## Cs2LiFeCl6 (space group Fm-3m)
HSE06 results
remark: not the ground state
net magnetic moment μ: 0.50 μB per atom

## rhombohedral Mn3VTe8 (space group R-3m)
r2SCAN results
net magnetic moment μ: 0.90 μB per atom

## cubic SnZnCoRh (space group F-43m)
r2SCAN results
net magnetic moment μ: 0.28 μB per atom

## orthorhombic Ni5Fe4 (space group Immm)
r2SCAN results
net magnetic moment μ: 1.70 μB per atom

## Cs4RuO4, (010) film, about 13 Å thick (on the ordered crystal's own axes), with S for the outermost O
r2SCAN results
remark: doubtful: the cells may differ in a second way, such as a distortion that only some of them made, so their differences needn't come from the stated change
net magnetic moment μ: 0.15 μB per atom

## VNbO4 (space group C2/m), (001) surface, 12.5 Å film
GAM results
net magnetic moment μ: 0.33 μB per atom

## trigonal Fe3CoMn2 (space group P-3m1)
rSCAN results
net magnetic moment μ: 2.76 μB per atom

## MnCo4 (space group I4/m)
r2SCAN results
net magnetic moment μ: 2.14 μB per atom

## Fe (space group Fm-3m), (111) surface, 5.9 Å film
optB86b-vdW+SOC results
remark: doubtful
net magnetic moment μ: 0.72 μB per atom

## tetragonal CuNiCo(110) surface (space group P4mm), t_film = 5.2 Å
HISS results
net magnetic moment μ: 0.93 μB per atom

## Co4Fe3, (001) film, slab thickness ca. 10 Å, Miller indices {100} in the underlying cubic lattice, Pd substitution at the outermost Co positions
vdW-DF-cx+SOC results
net magnetic moment μ: 1.78 μB per atom

## Zr2VFe3 (space group P63/mmc), (10-10) surface, 4.3 Å film
PBEsol results
remark: doubtful
net magnetic moment μ: 0.68 μB per atom

## tetragonal CuNi2(001) surface (space group I4_1/amd), t_film = 15.7 Å
HSE06 results
net magnetic moment μ: 0.57 μB per atom

## rhombohedral MnY2Se3S (space group R-3m)
HSE06 results
net magnetic moment μ: 0.71 μB per atom

## ZnAu2Mn, (110) film, t ≈ 9 Å, outermost Au atoms replaced with Pd
r2SCAN results
net magnetic moment μ: 1.14 μB per atom

## tetragonal NiCo3Fe3(110) surface (space group I4mm), t_film = 5.2 Å
PBEsol results
net magnetic moment μ: 2.04 μB per atom